First-principles data

Within rSCAN, Ba3WO6 [Fm-3m] is found to have a theoretical VBM–CBM gap of 3.12 eV.
SnPb3Se4 [P4/mmm, tetragonal] was studied in PBEsol, where its average volume per atom equals 28.5 Å³ per atom.
ZnK6S4 [P63mc, hexagonal] was studied in PBEsol, where its average volume per atom equals 27.8 Å³ per atom.
Within PBE, BiAgEu [P63/mmc, hexagonal] (+3% isotropic strain within the (0001) plane) is found to have a net magnetization of 2.35 μ_B/atom.
Zr2SiGe [Pmn21] was studied in PBE, where its theoretical VBM–CBM gap equals 0.00 eV.
ZnSnN2 (zinc tin nitride) [P3m1, trigonal] was studied in PBE, where its average volume per atom equals 14.1 Å³ per atom.
Within PBE, TiZn2 [I4/mmm] (remark: doubtful: it includes the strain energy of another functional's geometry) is found to have a total energy with respect to the P63/mmc structure of -10.03 meV/atom.
Within LDA, AlGa2P3 [P3m1, trigonal] (uniaxial strain ε = +2% along [0001]) is found to have a theoretical VBM–CBM gap of 1.35 eV.
Within MACE-MPA-0 (machine-learned potential), Ru4GeSi3 [R3, rhombohedral] is found to have a frequency of the lowest Γ-point optical mode (negative values denote imaginary frequencies) of 118.8 1/cm.
Within PET-OMAD-S (machine-learned potential), NiRu5Ge3Si3 [Imm2, orthorhombic] (uniaxial strain ε = +1.6% along [010]) is found to have an average volume per atom of 12.8 Å³ per atom.
Within r2SCAN, SnSi2Ge3 [Cc, monoclinic] (+0.75% isotropic strain within the (001) plane) is found to have an average volume per atom of 23.7 Å³ per atom.
Within PBE, Ti3WO8 [C2/m, monoclinic] (+0.75% isotropic strain within the (010) plane) is found to have an average volume per atom of 11.1 Å³ per atom.
Within r2SCAN, ZnSiN2 (zinc silicon nitride) [R-3m, rhombohedral] (applied [0001]–[11-20] shear of +3.6%) is found to have an average nearest-neighbour interatomic distance of 1.971 Å, a min. Si–1NN distance of 1.914 Å and a longest Si–neighbour distance in the first coordination sphere of 1.916 Å.
NaAgBrI [R3m] was studied in PBE, where its average volume per atom equals 29.4 Å³ per atom.
Within RPBE, NbTa3Se10 [Pm, monoclinic] (remark: doubtful: it includes the strain energy of another functional's geometry) is found to have an E_form of -0.42 eV per atom.
Experimentally, Ga0.5In0.5As (alloy, F-43m) has a band gap of 0.72 eV (polycrystal, 300 K, direct, n = 5e16 to 2.5e18 cm-3, photoconductivity). GaInAs2 [P3m1, trigonal] (+3% isotropic strain within the (11-20) plane) was studied in r2SCAN, where its theoretical VBM–CBM gap equals 0.00 eV.